{"compound": "Ru2Ir", "space_group": "P-3m1, No. 164", "system": "(0001) facet, 19.7-Å-thick slab", "method": "PW91", "work function φ [eV]": 5.21}
{"compound": "AgCu2Sn", "space_group": "Cmcm, No. 63", "system": "(001) facet, 8.8-Å-thick slab", "method": "r²SCAN", "work function φ [eV]": 4.53}
{"compound": "PtGe2", "space_group": "Pnnm", "system": "(010) surface, 6.2 Å film", "method": "LDA", "work function φ [eV]": 4.87}
{"compound": "W2MoCrN4", "space_group": "Cm, No. 8", "system": "(010) facet, 7.1-Å-thick slab", "method": "PBE", "remark": "doubtful", "work function φ [eV]": 4.16}
{"compound": "Pd4S (tetrapalladium sulfide)", "space_group": "P-421c, No. 114", "system": "(001) facet, 11.1-Å-thick slab", "method": "PBEsol", "work function φ [eV]": 4.79}
{"compound": "CsCl-type AlRu", "system": "(110) facet, 8.4-Å-thick slab", "method": "PBE", "work function φ [eV]": 4.54}
{"compound": "beta-cobalt monoaluminide", "system": "(110) facet, 10.1-Å-thick slab", "method": "PBEsol", "work function φ [eV]": 4.94}
{"compound": "TiTa2Si6", "space_group": "C222, No. 21", "system": "(001) facet, 6.6-Å-thick slab", "method": "PBEsol", "work function φ [eV]": 4.21}
{"compound": "CaCo2As2", "system": "(101) film, about 11 Å thick (on the ordered crystal's own axes), with Ge for the outermost As", "method": "PBEsol", "work function φ [eV]": 4.46}
{"compound": "ordered Ta0.5Nb0.5Ga3", "space_group": "C2/m, No. 12", "system": "(010) facet, 5.7-Å-thick slab", "method": "PBE", "work function φ [eV]": 4.33}
{"compound": "Pd", "space_group": "Fm-3m", "system": "(001) surface, 11.6 Å film", "method": "BLYP", "work function φ [eV]": 4.92, "lab value": "Pd (Fm-3m): work function = 4.98 eV (average value)"}
{"compound": "L12 MnPt3", "space_group": "Pm-3m, No. 221", "system": "(111) facet, 8.9-Å-thick slab", "method": "PBEsol", "work function φ [eV]": 5.34}